{"compound": "amorphous In-Ga oxide (In:Ga = 1:5)", "system": "Ga atom (bonded to 6 O; 3.67 Å from the defect) at interstitial H (charge -1; as H on metal; nearest metals Ga at 1.5 Å, Ga at 2.7 Å, Ga at 2.8 Å, Ga at 2.9 Å and Ga at 3.1 Å)", "method": "r²SCAN", "remark": "not checked against measurements; a learned potential made the glass; usually not the lowest form at this charge; without the cell's charged background, about 0.2 eV higher per unit of positive charge; with the core hole its sign may differ", "initial-state Ga 1s core-level binding energy shift relative to the Ga average in the defect-free film [eV]": 0.09, "defect-induced initial-state shift in the Ga 1s binding energy of the same atom [eV]": 0.00}
{"compound": "21.7 O per nm² adsorbed on fully H-capped Ge(111) (one H on every topmost Ge)", "system": "reaction 1/2 O2(g) → O(surface), 1.25 nm² cell", "method": "r2SCAN+rVV10", "remark": "this method missed its lab check on metals; a rebuilt layer, which a real surface needn't reach", "average ΔE of reaction over the coverage range from zero to the present coverage [eV]": -2.64, "coverage-averaged reaction energy, 14.4 nm⁻² → this coverage [eV]": -2.80}
{"compound": "clean Si(001)-(2×1) surface", "system": "band of the antisymmetric Ge-H stretch of GeH2 bonded to two Ge (mixed with the antisymmetric Ge-H stretch of GeH2 bonded to Ge; one mode per cell) at the reacting site after the step Ge2H6(g) → Ge2H5* + H* (at the two atoms of one dimer (bare Si and bare Ge)), 2.4 nm² cell", "method": "r2SCAN+rVV10", "remark": "not checked against measurements; the product may have lower forms", "out-of-plane IR intensity per cell [km/mol]": 52}
{"compound": "aluminum (111) (clean starting surface, added fluorine coverage 4.8 nm⁻²)", "system": "recoil ejection of AlF from the surface, kick along the outward normal to the group AlF as a whole with ligands that it shared with its neighbours, which has 8 Al-Al and 1 F-Al bonds to the surface and whose Al lies 4.36 Å below the highest atom, 0.83 nm² cell at 0 K, one trajectory after a recoil of 5.486 eV", "method": "r2SCAN molecular dynamics", "net spin moment inside the atomic spheres of the AlF at 154.19 fs [μ_B]": 0.03, "net spin moment inside the atomic spheres of the AlF at 190.15 fs [μ_B]": 0.04, "net spin moment inside the atomic spheres of the AlF at 229.38 fs [μ_B]": 0.05, "net spin moment inside the atomic spheres of the AlF at 275.14 fs [μ_B]": 0.03}
{"compound": "aqueous [Co(C2H3O2)(OH)(H2O)4]⁺", "system": "octahedral, singlet, ligand bound by 1 carboxyl O; ligand, in any protonation state: acetate", "method": "ωB97M-V/SMD//B3LYP-D4 with no outer waters", "HOMO energy [eV]": -10.484, "LUMO energy (may be a diffuse state) [eV]": -0.290, "implicit solvation energy [kJ mol⁻¹]": -330.8, "μ (center-of-mass origin) [D]": 8.55}
{"compound": "Ti–N hydrolysis step in wet etching of surface-oxidized titanium nitride by pure water (TiF3-NHTi(OH)3 cluster)", "system": "3 further explicit waters, in pure water, hydrolysis", "method": "ωB97M-V/C-PCM//B3LYP-D4", "remark": "this method missed its lab check; includes the metal's uptake of water; the metal may hold too few waters; forms with a further bridge, which can be much lower, were left out", "reactant-complex free energy at 25 °C, referenced to the free reactants [kJ mol⁻¹]": -93.5, "Gibbs free energy of activation for Ti–N bond cleavage at 25 °C relative to the separated reactants [kJ mol⁻¹]": -62.4, "G_rel of the product complex (25 °C, reference: infinitely separated reactants) [kJ mol⁻¹]": -151.4}
{"compound": "hexagonal MoP (molybdenum phosphide)", "space_group": "#187", "system": "B at a vacancy trap on the P sublattice", "method": "PBEsol on rescaled r2SCAN geometries", "remark": "not checked against measurements", "log10 of the vacancy concentration per host atom required to trap 50% of the B at 100 °C": -58.3, "log10 of the vacancy concentration per host atom required to trap 50% of the B at 400 °C": -32.5, "log10 of the vacancy concentration per host atom required to trap 50% of the B at 800 °C": -20.6}
{"compound": "gaseous Si(OMe)3(Me-amd)", "system": "name: (N,N'-dimethylacetamidinato)trimethoxysilane", "method": "ωB97M-V without VV10//ωB97X-D3(BJ)", "remark": "not checked against measurements", "orientationally averaged static electronic polarizability [Å³]": 20.3}
{"compound": "tetragonal Ru2Al3", "space_group": "#139", "system": "Rh_Ru", "method": "RPBE on r2SCAN geometries", "remark": "not checked against measurements", "Rh impurity formation energy, referenced to bulk Rh and bulk Ru [eV]": -0.76}
{"compound": "Rh(cod)Cp adsorbed on Rh(211) precovered with 7.9 NH per nm²", "system": "1.78 nm² cell, cod: 1,5-cyclooctadiene", "method": "rev-vdW-DF2", "remark": "this method missed its lab check on clean surfaces; it binds differently on the clean surface", "weakening of adsorption relative to the clean surface (positive if weaker) [eV]": 2.15}
{"compound": "α-cristobalite SiO2(101) surface with 4.9 single silanol groups per nm²", "system": "band of the umbrella of CH3 bonded to N (6 modes per cell) at the reacting site after the step O-SiMe3* + Sn(NMe2)4 → O-Sn(NMe2)3* + SiMe3(NMe2) (earlier: SiMe3(NMe2) binds at O-H and loses NMe2 as HNMe2), 1.6 nm² cell", "method": "r2SCAN+rVV10", "remark": "such values missed their lab check in r2SCAN+rVV10; the product may have lower forms", "intensity-weighted ⟨ν̃_harm⟩ [cm-1]": 1442, "ν̃_harm with H replaced by ²H [cm-1]": 1082}
{"compound": "the reaction Zn(C2H5)2* → Zn(C2H5)* + C2H5* on Mo(110) precovered with 10.7 F per nm²", "system": "1.12 nm² cell", "method": "r2SCAN+rVV10//rev-vdW-DF2", "remark": "the same calculation in rev-vdW-DF2 missed its lab check on clean surfaces' barriers; the layer rearranges into a higher form than its reference, and a lower one may exist; an adsorbed state may be short-lived; the layer has a lower arrangement that the search missed; no saddle, as the path falls straight to the products", "ΔE_max of the proposed path vs. adsorbed reactant [eV]": 0.14}